Computed values

α-gallium nitride, manganese–nitrogen complex (Mn_Ga–N_i), charge +1, spin 2, about Cs symmetry, nucleus: Ga with 4 N at 1.90 to 2.01 Å, 3.44 Å from the atom with the most spin, mean of 2 alike by DFT-HSE06 (remark: a state with opposed spins is lower; not HSE06's ground state; the isotropic part lacks core polarization) → smallest-magnitude principal value of the ⁶⁹Ga hyperfine tensor 11.7 MHz, intermediate-magnitude principal value of the ⁶⁹Ga hyperfine tensor 11.9 MHz, principal value of A(⁶⁹Ga) with the greatest magnitude 27.6 MHz
beta-gallium(III) oxide, iron–silicon complex (Fe_Ga–Si_Ga), charge +1, spin 5/2, on the Ga site with 4 O at a mean 1.84 Å and the Ga site with 6 O at a mean 2.00 Å, about Cs symmetry, nucleus: Ga with 4 O at 1.83 to 1.86 Å, 3.28 Å from the atom with the most spin, mean of 2 alike by DFT-HSE06 (remark: the isotropic part lacks core polarization) → smallest-magnitude principal value of the ⁶⁹Ga hyperfine tensor 3.46 MHz, intermediate-magnitude principal value of the ⁶⁹Ga hyperfine tensor 4.09 MHz, principal value of A(⁶⁹Ga) with the greatest magnitude 6.01 MHz